Calculations on InP (F-43m) ((111)[11-2] shear with a fixed superimposed hydrostatic pressure of 4 GPa, other stresses relaxed to their hydrostatic values, stress and strain in excess of the hydrostatic preload) with RPBE (remark: not checked against measurements) yield a theoretical shear strength at the first true-stress peak of 3.64 GPa and an engineering shear strain at peak shear stress of 31.5 %. With r2SCAN+rVV10//rev-vdW-DF2, we obtain for Ni(dmap) adsorbed on Ni-terminated δ-Ni2Si(100) (axes b < a < c) (dmap: 1-dimethylamino-2-propoxide) (remark: the same calculation in rev-vdW-DF2 missed its lab check) an E_f [Ni(s)/CH4(g)/H2O(g)/NH3(g)/H2(g) references] of 3.21 eV. Calculations on a Zn atom (bonded to 4 O and 1 H; to 4 O without the defect; 1.87 Å from the defect) at interstitial H (charge -1; as H on metal; nearest metals Zn at 1.6 Å, Zn at 1.9 Å, Zn at 2.6 Å, Zn at 2.8 Å and Zn at 2.9 Å) in amorphous oxide with a metal composition of In:Ga:Zn = 1:1:4 with LAK on r2SCAN geometries (remark: such values missed their lab check; a learned potential made the glass; usually not the lowest form at this charge; includes a lasting rearrangement of the glass) yield a QCC C_Q for Zn-67 of 18.7 MHz. Calculations on a Zn atom (bonded to 5 O; 3.90 Å from the defect) at interstitial H (charge -1; as H on metal; nearest metals Zn at 1.7 Å, Zn at 1.8 Å, In at 2.4 Å, In at 3.2 Å and Ga at 3.2 Å) in amorphous oxide with a metal composition of In:Ga:Zn = 4:2:3 with LAK on r2SCAN geometries (remark: such values missed their lab check; a learned potential made the glass; usually not the lowest form at this charge; includes a lasting rearrangement of the glass) yield a QCC C_Q for Zn-67 of 36.8 MHz. With LAK, we obtain for Ba2Pd5Ge4 (Cmce) (structure optimized with r2SCAN, axes chosen so that b > a > c) a (ρ₀λ)_a, constant mean free path of 29.1 ×10⁻¹⁶ Ω m², a product of bulk resistivity and electron mean free path for current along b, with constant mean free path of 42.1 ×10⁻¹⁶ Ω m², a c-axis ρ₀λ figure of merit in the constant-mean-free-path approximation of 21.2 ×10⁻¹⁶ Ω m² and a resistivity scaling figure of merit ρλ (constant-λ approximation, from orientation-averaged σ) of 28.5 ×10⁻¹⁶ Ω m². Calculations on the reaction of HCl with Ge(OH)2F–OSiH3 (model compound for oxidized SiGe) that cleaves the Ge–O linkage in aqueous solution (3 extra explicit H2O, [preassociated etchant] = 1 M, associative mechanism) with ωB97M-V/C-PCM//B3LYP-D4 (remark: this method missed its lab check; the change with temperature is unreliable) yield a log₁₀(k_TST/s⁻¹) per bond (80 °C, [preassociated etchant] = 1 M) of 7.7. With DFT-r2SCAN, we obtain for a Ge dangling bond with two Ge back bonds and one O back bond near the Ge(001)/HfO2 interface after F addition (depth 0.3 Å in the Ge, lower (001) face against HfO2, interface 2) (remark: one site in one model; the site was built around H, so may be tight; a lower structure may be missing; not checked against measurements) a fluorine binding energy at εF = ε_VBM(Ge), taking interstitial F at a depth of 7.1 Å in Ge as the reference (positive when binding is favourable) of 1.63 eV, an energy gained on trapping F from an interstitial site 7.1 Å deep in the Ge with EF at Ge midgap of 1.37 eV and a BE vs. interstitial F at depth 7.1 Å in Ge (EF at Ge CB edge, positive = bound) of 1.11 eV. With r2SCAN+rVV10//rev-vdW-DF2, we obtain for the reaction Al(C2H5)(MeCp)* → Al(MeCp)* + C2H5* on Al/Sc-terminated Al3Sc(111) (remark: the same calculation in rev-vdW-DF2 missed its lab check) an Ea from the adsorbed reactant of 0.55 eV. With DFT-PBEsol, we obtain for Pca2₁ HfO2 with 6.25% Ni on cation sites, compensated by vacancies on 3.12% of O sites (zero pressure, single Hf30Ni2O62 SQS realization, uniform (no nucleation or domain walls) switching through the tetragonal phase) (remark: not checked against measurements; the tetragonal structure is distorted) a ΔEsw (switching barrier) of 59.4 meV per formula unit, a ΔE between final and initial polarization states, E_final − E_initial, with dopants kept on their original sites of 6.7 meV per formula unit and a spontaneous polarisation along c, taken as half the switched charge of 46.4 μC/cm2. Calculations on the reaction Al-O + NH3 → Al-NH2 + H-O of one molecule with one Al-O bond in amorphous-phase HfAl2O5 (at one 1.83 Å bond picked for a low transition state and for a low product, with the attacked Al bonded to 4 O, and the leaving O to 2 Al and 1 Hf at angles of 109° and 132° to the bond) with r2SCAN+rVV10 (remark: barely checked against measurements; a learned potential made the glass; other bonds change too; probably about 0.2 eV too low, to judge by coupled cluster on molecules; the search is unsure in glasses with a metal) yield an E(TS) − E(free molecule) − E(empty glass) of 1.25 eV. With DFT-HSE06, we obtain for O interstitial in an amorphous Ga-Zn mixed oxide (Ga:Zn = 2:1 by moles of metal) (at a site where it rests at charge 0 as a peroxide ion, with O bonded to Ga at 1.89 Å, Zn at 2.10 Å, and O bonded to Ga at 1.95 Å, Zn at 2.16 Å, Zn at 2.22 Å, Fermi level at the conduction band minimum, against ½O2) (remark: a learned potential made the glass; not checked against measurements, and a related check on crystals missed; one site in one model; includes a lasting rearrangement of the glass) a formation energy in charge state 0 of 1.03 eV and a formation energy in charge state -2 of -2.39 eV. Calculations on the surface reaction SiHI2_ads → SiI2_ads + H_ads on CoSi2(110), Co/Si termination with optB88-vdW//rev-vdW-DF2 (remark: not checked against measurements; an adsorbate has partly split) yield a reaction energy with each species adsorbed separately of 0.01 eV. With vdW-DF2, we obtain for tricarbonyl(1,3-cyclohexadiene)ruthenium adsorbed on bare W(110) (coverage 0.88 per nm², reacted: split into RuC8H8O2 (on W) and CO (on W), 1 Ru-C bond opened) (remark: the same calculation in r2SCAN+rVV10 missed its lab check; other products may be lower) an E_ads for reactive adsorption from the gas phase (negative if exothermic) of -3.00 eV. With DFT (LDA), we obtain for antipolar Pbca-ZrO2 with 3.12% of the host cations replaced by barium and 1.56% of the oxygen sites left vacant to compensate (film constrained in plane to the (001) net of the polar phase, biaxially strained by +1%, own lowest-energy orientation, alloy modeled by one Zr31BaO63 SQS) (remark: not checked against measurements) a calculated electronic band gap (counting any defect levels) of 3.7 eV. Calculations on wurtzite Al0.75Sc0.25N containing 16.7 at.% gallium relative to total cations ((0001) film, -1% biaxial strain, one Al28Sc12Ga8N48 SQS) with DFT (LDA) (remark: the same calculation in r2SCAN+rVV10 missed its lab check) yield an εxx^∞ (x ⊥ c) of 5.31 and an electronic dielectric constant along [0001] of 5.56. With transition-state theory with Eckart tunneling on ωB97M-V//ωB97X-D3(BJ), we obtain for the gas-phase reaction CoCp(CO)2 + Si(CH3)(OSiH3)3 → Co(CH3)(CO)2 + Si(OSiH3)3(cyclo[CHCHCHCHCH]) (second reactant: a molecular model of a methyl; surface modeled: a low-k organosilicate) (remark: not checked against measurements; needs a change of spin, so may be far slower) a log10 of the high-pressure-limit rate constant (cm³ molecule⁻¹ s⁻¹) for the triplet pathway at 100 °C of -49.3, a log10 of the high-pressure-limit rate constant (cm³ molecule⁻¹ s⁻¹) for the triplet pathway at 200 °C of -42.3, a log10 of the high-pressure-limit rate constant (cm³ molecule⁻¹ s⁻¹) for the triplet pathway at 300 °C of -37.6 and a log10 of the high-pressure-limit rate constant (cm³ molecule⁻¹ s⁻¹) for the triplet pathway at 400 °C of -34.3. With DFT-r2SCAN, we obtain for tetragonal (P42/nmc) ZrO2 doped with Mo on 12.5% of the cation sites and charge-compensating vacancies on 6.25% of the cation sites (fully relaxed Zr26Mo4O64 supercell, one special quasi-random structure) (remark: not checked against measurements; the tetragonal cell is distorted, and is tetragonal only on average) a calculated electronic band gap (counting any defect levels) of 2.7 eV. With transition-state theory on optB88-vdW//r2SCAN+rVV10, we obtain for the reaction C4H9S* + H2 → BuSH + H* at a full inhibitor layer of butanethiol (bound by BuSH + OH* → C4H9S* + H2O; 3.3 per nm²) on non-crystalline HfO2 with 6.7 surface OH groups per square nanometer (1.19 nm² supercell, gas pressure 10 Pa) (remark: r2SCAN+rVV10 missed its lab check on layers' densities and losses; one patch of a glass that a learned potential made) a log10 of the site-normalised net rate (s⁻¹) at 150 °C, parallel reactions not considered of -20.2, a log10 of the site-normalised net rate (s⁻¹) at 250 °C, parallel reactions not considered of -15.3, a log10 of the site-normalised net rate (s⁻¹) at 350 °C, parallel reactions not considered of -12.4 and a log10 of the site-normalised net rate (s⁻¹) at 450 °C, parallel reactions not considered of -10.2. With scalar-relativistic r2SCAN, we obtain for a free pair of neutral rubidium and osmium atoms (sign convention: + for a positive Os end, state: lowest found) a dipole moment at R = 2.4 Å of -6.76 D and a dipole moment at R = 2.6 Å of -7.23 D. With DFT-r2SCAN, we obtain for slip by 1/2[1-11] on (110) in RhAl (Pm-3m) (under 2% compressive biaxial strain in the plane) (remark: not checked against measurements; the energy rises all the way to the end) an unstable stacking energy, atoms relaxed only perpendicular to the fault plane of 1190 mJ/m² and a fraction of the full slip at which the generalized stacking fault energy peaks, relaxed only along the normal of 1. Calculations on CoAs2 (Pnnm) (r2SCAN structure, axes c < a < b) with r2SCAN + Boltzmann transport with a constant mean free path (remark: this method missed its lab check; so anisotropic that a polycrystal's value can lie far from the mean) yield an apparent Hall density at T = 295 K based on the magnitude of the average RH of 14.9 ×10²² cm⁻³ and a Hall mobility at 295 K divided by the mean free path in nm of 0.181 cm² V⁻¹ s⁻¹. With HSE06 ΔSCF on r2SCAN+rVV10 geometries, we obtain for a C atom (in a molecule with no bond to the surface; bonded to 3 H and C; one of 2 alike) of intact adsorbed acetylacetone (enol) on hydroxylated α-Al2O3(0001) (15.3 bridging OH/nm²) (surface concentration Γ = 0.73 nm⁻²) a C 1s core-electron binding energy (CEBE) from the adsorbate-free substrate's vacuum level on a scale anchored to one measured line of 289.87 eV. Calculations on a Zn atom (bonded to 4 O; 3.81 Å from the defect) at an O vacancy (charge +2; the missing O was bonded to 1 Ga and 2 Zn; nearest metals Zn at 2.0 Å, Zn at 2.0 Å, Ga at 2.6 Å, Ga at 2.9 Å and In at 3.7 Å) in InGaZnO4 with an amorphous structure with HSE06 on r2SCAN geometries (remark: such values missed their lab check; a learned potential made the glass; includes a lasting rearrangement of the glass) yield a QCC C_Q for Zn-67 of -27.0 MHz. With DFT-r2SCAN, we obtain for ZnO (P63mc) (wurtzite structure, in tension along [0001], other stresses relaxed) (remark: on a k-mesh that may miss the band edges) a calculated E_gap (tensile strain = 20%) of 1.14 eV. With r2SCAN + SOC + Boltzmann transport with a constant mean free path, we obtain for BaPb (Cmcm) (r2SCAN structure, axes c < a < b) (remark: the same calculation in r2SCAN missed its lab check; so anisotropic that a polycrystal's value can lie far from the mean) an apparent Hall density at T = 295 K based on the magnitude of the average RH of 0.241 ×10²² cm⁻³ and a Hall mobility at 295 K divided by the mean free path in nm of 4.12 cm² V⁻¹ s⁻¹. Calculations on the reaction CoH(PF3)2* → Co(PF3)2* + H* on Co(0001) with rev-vdW-DF2 yield a dTS(Co-H), breaking bond of 2.77 Å, a magnitude of the imaginary vibrational wavenumber at the saddle point, slab kept rigid of 488 cm-1, a net charge on the adsorbate at the saddle point (Bader partitioning) of -0.47 e and a ZPE correction to the forward barrier of -0.04 eV. Calculations on the surface reaction Ti(NH3)F_ads → Ti(NH3)_ads + F_ads on TiN(100), N/Ti termination with harmonic transition-state theory on rev-vdW-DF2 (remark: this method missed its lab check on barriers) yield a log10(k1/s⁻¹), forward step, T = 200 °C of 1.0, a log10(k1/s⁻¹), forward step, T = 300 °C of 3.2 and a log10(k1/s⁻¹), forward step, T = 400 °C of 4.8. With DFT-r2SCAN, we obtain for the Σ5 (001) twist grain boundary in rock-salt HfN (remark: not checked against measurements) an ideal work of separation referenced to relaxed pristine surfaces of 1.29 J/m2 and a bulk W_sep on the GB planes of 3.34 J/m2. With ωB97M-V/SMD//B3LYP-D4 with 12 explicit outer waters plus a DLPNO-CCSD(T) correction found without them, we obtain for the reaction [Au(H2O)2]⁺ + I⁻ ⇌ [AuI(H2O)] + H2O in aqueous solution (remark: the same calculation in ωB97M-V/SMD missed its lab check; the method's mean absolute error on like measurements is 2.3 log units) a log K for binding at 25 °C of 13.6. Calculations on the initial uptake of bis(cyclopentadienyl)dihydridomolybdenum after the inhibitor acetylacetone (enol) (100 Pa; a full layer wherever it stays) on bare TiN(100) versus amorphous SiO2 with 4.1 OH per nm² (precursor partial pressure 10 Pa) with transition-state theory on rev-vdW-DF2//r2SCAN+rVV10 (no better than guessing on published processes) (remark: this method missed its lab check on sticking probabilities; first steps on ideal surfaces, not a film's selectivity; one patch of a glass that a learned potential made; the slab has a lower form; this approach missed its lab check on selectivity; uptake on SiO2 may be too high; uptake on TiN(100) may be too low) yield a base-10 logarithm of the TiN(100)-to-SiO2 uptake rate ratio at 350 °C of -38.1. Calculations on the reaction O-H* + Si(OH)(OtBu)3 → O-Si(OtBu)3* + H2O (Si(OH)(OtBu)3 = tris(tert-butoxy)(hydroxy)silane) on SiOCH, modeled as methylated amorphous SiO2 with 2.8 Si-CH3 and 1.4 OH per nm² (1.45 nm² supercell, gas pressure 10 Pa) with transition-state theory on rev-vdW-DF2//r2SCAN+rVV10 (remark: this method missed its lab check on sticking probabilities; one patch of a glass that a learned potential made; the slab may have a lower form; with estimated vibrations) yield a log10 of the site-normalised net rate (s⁻¹) at 150 °C, parallel reactions not considered of -12.0, a log10 of the site-normalised net rate (s⁻¹) at 250 °C, parallel reactions not considered of -10.6, a log10 of the site-normalised net rate (s⁻¹) at 350 °C, parallel reactions not considered of -9.5 and a log10 of the site-normalised net rate (s⁻¹) at 450 °C, parallel reactions not considered of -8.8. Calculations on (110) cleavage of PtAl2 (Fm-3m) (cubic fluorite lattice, fracture between atomic layers initially separated by 2.09 Å, both terminating layers containing platinum and aluminum) with DFT-r2SCAN yield a decohesion stress at 0.15 Å opening without atomic relaxation of 11.1 GPa, a decohesion stress at 0.3 Å opening without atomic relaxation of 17.3 GPa, a decohesion stress at 0.45 Å opening without atomic relaxation of 20.2 GPa, a decohesion stress at 0.6 Å opening without atomic relaxation of 20.8 GPa, a decohesion stress at 0.8 Å opening without atomic relaxation of 19.4 GPa and a decohesion stress at 1.05 Å opening without atomic relaxation of 16.4 GPa.